Calculated properties

rock-salt SnTe, +2% uniaxial strain along [110]
functional: PET-MAD-S 1.6 (machine-learned potential)
elastic strain energy: 1.502 meV atom⁻¹
stress along the uniaxial loading direction (positive for tension): 0.732 GPa

intermetallic Nb2MoCo (P4/mmm, tetragonal), +1.2% uniaxial strain along [001]
functional: SevenNet-l3i5 (machine-learned potential)
elastic strain energy: 0.501 meV atom⁻¹
stress along the uniaxial loading direction (positive for tension): 0.808 GPa

Si4C3Ge (Pmm2), +1% biaxial strain in the (001) plane
functional: hybrid DFT (HSE06)
remark: doubtful
elastic strain energy: 2.369 meV atom⁻¹

ordered Mg0.5Zn0.5Te (Pmc21, orthorhombic), +2.4% biaxial strain in the (100) plane, other dimensions held
functional: DFT (r2SCAN)
elastic strain energy: 10.84 meV atom⁻¹
mean biaxial stress (tension positive): 2.206 GPa

Cu2SiS3 (Cmc21, orthorhombic), -2% uniaxial strain along [100]
functional: DFT (r2SCAN)
elastic strain energy: 2.396 meV atom⁻¹
stress along the uniaxial loading direction (positive for tension): -2.182 GPa

antifluorite Mg2Si, -1.2% uniaxial strain along [001]
functional: DFT (PBEsol)
elastic strain energy: 1.073 meV atom⁻¹
stress along the uniaxial loading direction (positive for tension): -1.355 GPa

NbCo4Al (F-43m), -0.75% uniaxial strain along [001]
functional: MACE-MPA-0 (machine-learned potential)
elastic strain energy: 0.344 meV atom⁻¹
stress along the uniaxial loading direction (positive for tension): -1.215 GPa

Ga2AlBN4 (P-42m, tetragonal), +1.5% biaxial strain in the (001) plane, other dimensions held
functional: SOGGA
elastic strain energy: 6.529 meV atom⁻¹
mean biaxial stress (tension positive): 7.358 GPa

scandium indium aluminum nitride ScInAl2N4 (R-3m, rhombohedral), -1.2% biaxial strain in the (0001) plane
functional: PET-OMAD-S (machine-learned potential)
elastic strain energy: 5.017 meV atom⁻¹
mean biaxial stress (tension positive): -6.721 GPa

MgCd4S2Se3 (R3m, rhombohedral), -3% uniaxial strain along [0001]
functional: r²SCAN+rVV10
elastic strain energy: 4.652 meV atom⁻¹
stress along the uniaxial loading direction (positive for tension): -1.818 GPa

Pd4Se (P-421c), -3% biaxial strain in the (001) plane
functional: PET-OMat-S (machine-learned potential)
elastic strain energy: 11.13 meV atom⁻¹
mean biaxial stress (tension positive): -3.273 GPa

CeSnO4 (P4/mmm), -4.5% biaxial strain in the (001) plane, other dimensions held
functional: SevenNet-l3i5 (machine-learned potential)
elastic strain energy: 81.44 meV atom⁻¹
mean biaxial stress (tension positive): -24.88 GPa

indium gallium yttrium nitride InGaY2N4 (R3m, rhombohedral), +2.4% uniaxial strain along [11-20]
functional: PET-OMAD-S+D3(BJ) (machine-learned potential)
elastic strain energy: 3.277 meV atom⁻¹
stress along the uniaxial loading direction (positive for tension): 2.693 GPa

Al5P4As (I-4m2), -3.6% uniaxial strain along [100], other dimensions held
functional: GFN1-xTB (tight binding)
elastic strain energy: 11.72 meV atom⁻¹
stress along the uniaxial loading direction (positive for tension): -5.043 GPa

NbAs2 (C2/m), +1.5% biaxial strain in the (001) plane
functional: optB86b-vdW
elastic strain energy: 6.965 meV atom⁻¹
mean biaxial stress (tension positive): 3.842 GPa

wurtzite ZnTe (P63mc, hexagonal), +1.2% biaxial strain in the (10-10) plane
functional: vdW-DF3-opt1
elastic strain energy: 1.714 meV atom⁻¹
mean biaxial stress (tension positive): 1.098 GPa